{"compound": "amorphous InGaZnO4 of low density (5.24 g/cm³)", "system": "O atom (bonded to 2 In and 1 Ga; 3.34 Å from the defect) at an O vacancy holding one H (charge +1; as H on metal; the missing O was bonded to 1 In and 2 Zn; nearest metals In at 1.9 Å, Zn at 2.2 Å, Zn at 2.3 Å, Zn at 3.3 Å and In at 4.1 Å)", "method": "HSE06 on r2SCAN geometries", "remark": "such values missed their lab check; a learned potential made the glass; includes a lasting rearrangement of the glass", "C_Q (e²qQ/h) of ¹⁷O [MHz]": 3.73}
{"compound": "an isolated pair of neutral Xe and Lu atoms", "system": "lowest electronic state found", "method": "scalar-relativistic r2SCAN", "HOMO level at 0.9 Å separation [eV]": -3.61, "HOMO level at 1 Å separation [eV]": -3.81, "HOMO level at 1.1 Å separation [eV]": -3.97, "HOMO level at 1.2 Å separation [eV]": -3.48, "HOMO level at 1.3 Å separation [eV]": -2.85, "HOMO level at 1.4 Å separation [eV]": -3.45}
{"compound": "gaseous HfF2(NMe2)2⁻", "system": "doublet, anion of: bis(dimethylamido)difluorohafnium", "method": "ωB97X-D3(BJ)", "remark": "the ion is at best metastable", "Hirshfeld charge on Hf [e]": 0.40, "Hirshfeld (stockholder) charge of each F atom [e]": -0.32, "stockholder (Hirshfeld) charge on each dimethylamido ligand [e]": -0.38, "Hf Hirshfeld spin population": 0.90, "Hirshfeld spin density on each fluorine atom": 0.02, "Hirshfeld spin population of each N(CH₃)₂ group": 0.04}
{"compound": "regular Ga-O bond near the a-Al2O3/a-In3GaZn2O8 interface", "system": "0.4 Å into the amorphous Al2O3 from interface 1, total charge 0, reaction: Ga-O + HF → Ga-F + H-O", "method": "RPBE + transition-state theory with a kT/h prefactor", "remark": "one path at one site in one model; no saddle lies above both ends; not checked against measurements", "log10(k_f/s⁻¹) with zero-point energy correction at 125 °C": 8.1, "log10(k_f/s⁻¹) with zero-point energy correction at 400 °C": 10.3}
{"compound": "third intermediate in the aqueous cleavage of the Si-N bond of SiH(NH2)2-NHSiH3 (a cluster model of hydrogen-rich nitride or polysilazane) by H3PO4", "system": "3 further explicit waters, etchant at 1 mol/L, associative path; at this point: adduct", "method": "B3LYP-D4/C-PCM", "Si–N distance to the leaving group [Å]": 1.832}
{"compound": "breaking of the Si-Ge bond in a cluster model of SiGe, SiH2(GeH3)-GeH3, on reaction with OH⁻ in the aqueous phase", "system": "with 3 extra explicit water molecules and 1 M etchant, via an associative route", "method": "LC-ωPBE-D3(BJ)/SMD//B3LYP-D4", "remark": "this method missed its lab check; the change with temperature is unreliable; ωB97M-V's barriers for Ge and SiGe are far above those from measured etch rates", "per-bond log10 TST rate (rate in s⁻¹) for 1 M etchant at T = 80 °C": 2.6}
{"compound": "standard-density a-SiO2 network prepared by the bond-switch technique", "system": "one H2 molecule", "method": "transition-state theory on r2SCAN on r2SCAN+rVV10 geometries", "remark": "the same calculation in r2SCAN+rVV10 missed its lab check on average over such films; the glass is a bond-switching model; uncertain by an order of magnitude or more; this model of silica is too open, and so too permeable; in some cells what the saddle joins is unconfirmed", "log10 of the permeation coefficient in mol/(m·s·Pa) (low-pressure limit, 25 °C, median of 5 cells)": -18.3, "log10 of the permeation coefficient in mol/(m·s·Pa) (low-pressure limit, 200 °C, median of 5 cells)": -16.3, "log10 of the permeation coefficient in mol/(m·s·Pa) (low-pressure limit, 400 °C, median of 5 cells)": -15.3, "log10 of the permeation coefficient in mol/(m·s·Pa) (low-pressure limit, 900 °C, median of 5 cells)": -14.1}
{"compound": "adsorbate-free Co(0001) surface", "system": "ordered monolayer of the amine C18H39N (R-NH2 → RNH2*, R = octadecyl), coverage 4.76 molecules nm⁻², 1 per surface cell", "method": "optB88-vdW on rev-vdW-DF2 geometries", "remark": "this kind of calculation missed its lab check; such changes were mostly too negative; noisy by about 0.05 eV", "Φ_coated − Φ_uncoated [eV]": -2.95}
{"compound": "amorphous HfO2 film surface with an areal OH density of 6.7/nm²", "system": "(cyclopentadienyl)tris(dimethylamido)hafnium adsorbed on a full inhibitor layer of butanoic acid (bound by nPrCOOH + OH* → C4H7O2* + H2O; 5.0 per nm²), less one molecule per cell,, slab cell with a surface area of 1.19 nm²", "method": "transition-state theory on optB88-vdW//r2SCAN+rVV10", "remark": "not checked against measurements; one patch of a glass that a learned potential made; with estimated vibrations", "E_a(molecular desorption, 250 °C) in the Arrhenius rate law [eV]": 1.15, "lg(k_des/s⁻¹), molecular desorption, T = 150 °C": 5.4, "lg(k_des/s⁻¹), molecular desorption, T = 250 °C": 8.1, "lg(k_des/s⁻¹), molecular desorption, T = 350 °C": 9.8}
{"compound": "bare Si(100), with buckled dimers (p(2×2))", "system": "etch step (*Si)2(*SiI)SiI → the surface without it + SiI2(g) (SiI2 leaving, with its neighbour's I; once the site has reacted with 1 I2), 1.18 nm² cell", "method": "HSE06-D3(BJ)//r2SCAN+rVV10", "remark": "r2SCAN+rVV10 missed its lab check on barriers; for the first to leave a perfect terrace; it's only for a move to another site; the saddle may be that of another motion", "energy barrier [eV]": 3.49, "E_TS − E_intermediate for the reverse step [eV]": 0.64, "overall energy barrier, desorption included (largest energy rise from any state to any later state) [eV]": 6.25}
{"compound": "a-In–Ga–Zn–O with cation ratio In:Ga:Zn = 2:3:1", "system": "O atom (bonded to 1 In, 1 Ga and 2 Zn at 1.90 to 2.22 Å), pristine, quenched model 2", "method": "HSE06 on r2SCAN geometries", "remark": "such values missed their lab check; a learned potential made the glass", "C_Q (e²qQ/h) of ¹⁷O [MHz]": 1.81}
{"compound": "bare Pt(111)", "system": "one impact of a neutral 4 eV Xe atom, incident at 45° from the normal, on a line that passes 1.84 Å from Pt at the top and 1.91 Å from Pt at the top, slab at 0 K", "method": "r2SCAN molecular dynamics", "remark": "one trajectory, not a mean", "maximum depth d_max of Xe below the topmost host atom (negative above it) [Å]": -2.02, "projectile–Pt d_min over the whole run [Å]": 2.38, "maximum E_recoil over all Pt atoms of the slab [eV]": 0.37}